First-principles data

When LaYSnSe (R3m, No. 160) is calculated with HSE06, the calculated band gap is 0.00 eV.
When ordered CdSnAs<sub>0.5</sub>Sb<sub>1.5</sub> (C2, No. 5) ([100] axis strained uniaxially by +1.5%) is calculated with HSE06 (remark: doubtful: the k-points may have missed a band edge, or a crossing of bands), the calculated band gap is 0.16 eV.
We ran r²SCAN+SOC on W2VC3 (Cm) and found that its calculated band gap is 0.00 eV.
When WIn<sub>2</sub>PO<sub>8</sub> (Cmmm, No. 65) is calculated with HSE06, the calculated band gap is 0.00 eV.
When ordered Ta<sub>0.5</sub>Nb<sub>0.5</sub>Cr<sub>2</sub>C<sub>2</sub>N (Imm2, No. 44) is calculated with LDA (VWN), the calculated band gap is 0.00 eV.
When zinc blende AlN (pressurized to 4 GPa) is calculated with PBE0, the calculated band gap is 5.31 eV. In the lab, AlN (zinc blende, F-43m) at ambient pressure shows a band gap of 5.34 eV (indirect).
We ran SCAN+rVV10 on NbPt (P2/m, No. 10) and found that its calculated band gap is 0.00 eV. When NbPt (phase not stated) is measured, the band gap is 0 eV (a metal, no gap).
We ran PBEsol on GaNbO4 (P2/c) and found that its calculated band gap is 3.10 eV.